DFT results

tetragonal hafnium germanate (space group P4/nbm), scandium incorporated on the hafnium sublattice (ScHf), 1 in 8 by DFT-r2SCAN -> cell spin magnetic moment 1 Bohr magnetons, largest atomic spin magnetic moment 0.043 Bohr magnetons
Cu3InO6 (space group C2/m), Hg substituting for Cu (4-fold site), 1 in 9 by BLYP (remark: doubtful: the run may have ended in a false, metastable or unconverged electronic or spin state) -> cell spin magnetic moment 0.031 Bohr magnetons, largest atomic spin magnetic moment 0.007 Bohr magnetons
rhombohedral Rb3BiF6 (space group R3), neutral vacant fluorine site (VF) (site 2 of 2), 30-atom cell by vdW-DF -> cell spin magnetic moment 1 Bohr magnetons, largest atomic spin magnetic moment 0.589 Bohr magnetons
hexagonal K2ThF6 (space group P-62m), barium incorporated on the potassium sublattice (BaK), 1 in 12 by r2SCAN+D3(BJ)-ATM -> cell spin magnetic moment 1 Bohr magnetons, largest atomic spin magnetic moment 0.103 Bohr magnetons
CaAl2O4 (space group P21/m), Na substituting for Al (site 1 of 2), 1 in 8 by DFT-PBEsol -> cell spin magnetic moment 2 Bohr magnetons, largest atomic spin magnetic moment 0.299 Bohr magnetons
defect chalcopyrite zinc aluminum telluride, lead incorporated on the aluminum sublattice (PbAl) (site 2 of 2), 1 in 10 by DFT-PBEsol -> cell spin magnetic moment 0.995 Bohr magnetons, largest atomic spin magnetic moment 0.096 Bohr magnetons
zinc-blende aluminum antimonide, ruthenium incorporated on the aluminum sublattice (RuAl), 1 in 16 by DFT-r2SCAN -> cell spin magnetic moment 1 Bohr magnetons, largest atomic spin magnetic moment 0.677 Bohr magnetons
triclinic Rb4CuSi2O7 (space group P-1), nitrogen incorporated on the oxygen sublattice (NO) (site 3 of 4), 1 in 14 by r2SCAN+D4 -> cell spin magnetic moment 3 Bohr magnetons, largest atomic spin magnetic moment 0.623 Bohr magnetons